First-principles data

Q: What does PBEsol+U+V give for zinc-blende CoO in F-43m, no. 216 (element: Co)?
A: The average linear-response Hubbard U is 7.38 eV, the linear-response inter-site V averaged over the ligands is 1.08 eV and the d character of the VBM (PBEsol+U+V) is 34 %.

Task: estimate the r2SCAN meta-GGA result for Li5Ga4 in P-3m1.
Answer: calculated energy gap 0.0 eV

Task: estimate the r2SCAN meta-GGA result for Co2O3 in R-3c, no. 167.
Answer: ion-clamped dielectric constant 12.29, lowest zone-center optical phonon frequency 283 cm⁻¹, wavenumber of the highest vibrational mode at the Brillouin zone center with TO–LO splitting 701 cm⁻¹ and mean polar phonon frequency 570 cm⁻¹

Task: estimate the r2SCAN meta-GGA result for Mg3Ir2H6 in P-3m1, no. 164.
Answer: volume per atom 9 Å^3/atom

Q: What does r2SCAN+rVV10 give for TeBr2Cl2 in I-42m, no. 121?
A: The theoretical density is 3.77 g/cc, the energy relative to competing phases is 6 meV/atom and the cohesive energy (E_coh) is 2.21 eV atom⁻¹.

Task: estimate the HSE06 hybrid DFT result for ZnCN2 in R3m.
Answer: total magnetic moment per atom 0.0 μB per atom

Q: What does HSE06+D3 give for Na2(NH2)Br in Cmm2, no. 35?
A: The calculated energy gap is 4.1 eV.

Task: estimate the GW (G0W0@r2SCAN) result for IrSbAs in P2_1/c, no. 14 (start: r²SCAN).
Answer: calculated energy gap 1.3 eV
In experiments on IrSbAs (phase not stated), the band gap is 0.4 eV (ceramic, approximate thermal gap, sintered sample, data up to 800 K, resistivity versus temperature).

Q: What does HSE06 hybrid DFT give for Sc2Ti2O7 in C2/m?
A: The calculated direct band gap is 5.58 eV.

Task: estimate the HSE06 hybrid DFT result for Cs3AgAuI5 in Cc, no. 9.
Answer: calculated energy gap 3.0 eV

Q: What does r2SCAN meta-GGA give for K4PtTe2 in R-3m, no. 166?
A: The ion-clamped dielectric constant is 4.03.

Q: What does r2SCAN meta-GGA give for K2Hg3Sb in P-6m2, no. 187?
A: The calculated energy gap is 0.0 eV.

Q: What does the Wannier-Mott model (on r2SCAN's masses and permittivity) give for Cu2SiTe2S in Cc, no. 9?
A: The effective Bohr radius of the Mott-Wannier exciton is 48.4 angstrom and the Eb (Wannier-Mott) is 0.010 eV.

Q: What does r2SCAN+rVV10 give for KGeAs in P6_3mc, no. 186?
A: The electron density-of-states effective mass is 0.12 m₀, the electron effective mass in the lightest direction is 0.11 m₀, the maximum directional electron effective mass is 0.18 m₀, the splitting between the lowest and next conduction bands at the conduction band minimum is 0.58 eV, the hole density-of-states effective mass is 1.18 m₀ and the lowest hole effective mass in any crystal direction is 0.15 m₀.

Task: estimate the r2SCAN+rVV10 result for BiNbO2Cl4 in Pm (remark: or more).
Answer: maximum directional electron effective mass 50 m₀ and largest principal effective mass of holes 50 m₀

Task: estimate the r2SCAN meta-GGA result for Li2ZrTeO6 in R3, no. 146.
Answer: static relative permittivity 20

Q: What does r2SCAN+rVV10 give for ScS in P6_3/mmc, no. 194?
A: The total magnetic moment per atom is 0.0 μB per atom.

Q: What does r2SCAN meta-GGA give for BaCu2SnS4 in P3_121, no. 152?
A: The largest principal effective mass of holes is 3.41 m₀, the splitting between the top two valence bands at the VBM is 0.04 eV, the smallest vertical gap to the next band up among states near the conduction band edge is 0.74 eV, the smallest separation ΔE_min to the next band for near-edge hole states is 0.00 eV, the energy of the lowest opposite-spin conduction state above the conduction band minimum is 0.00 eV and the splitting between the spin-up and spin-down valence band maxima is 0.00 eV.

Task: estimate the HSE06 hybrid DFT result for nordenskiöldine (CaSn(BO3)2).
Answer: total magnetic moment per atom 0.0 μB per atom

Q: What does r2SCAN meta-GGA give for WRe3AlB4 in Imm2?
A: The theoretical density is 14.41 g/cc, the energy relative to competing phases is 175 meV/atom, the cohesive energy (E_coh) is 6.78 eV atom⁻¹ and the D(EF) is 0.31 per eV per atom.

Task: estimate the a learned potential, on a structure that the potential relaxed and DFT didn't result for Ca2MgGe2 in P4/mbm.
Answer: mean atomic volume of the structure optimised with a machine-learned potential and not with DFT 23.97 Å^3/atom, MLFF formation energy E_form of the MLFF-optimised structure without DFT re-optimisation -0.552 eV atom⁻¹ and ML-potential decomposition energy (negative if stable, structure relaxed by the potential and not by DFT) 88 meV/atom

Q: What does DFT (PBEsol) give for Na2BaSiO4 in I-42m, no. 121?
A: The formation energy from the elements is -2.5 eV atom⁻¹.

Q: What does r2SCAN meta-GGA give for WOI3 in Immm, no. 71?
A: The ion-clamped dielectric constant is 10.14.

Q: What does r2SCAN meta-GGA give for B2 YZn in Pm-3m?
A: The electrical resistivity due to phonon scattering at 300 K in the direction of highest conductivity, calculated with r²SCAN is 38.64 μΩ cm, the r2SCAN electrical resistivity anisotropy ratio (max/min) is 1, the phonon-limited resistivity at 77 K from the Ziman formula (r2SCAN) is 7.16 μΩ cm, the r2SCAN phonon-limited TCR at 300 K is 0.35 % per K, the Drude momentum relaxation time at T = 300 K calculated with r²SCAN is 6.2 fs and the ħω_p (r²SCAN) is 4.52 eV.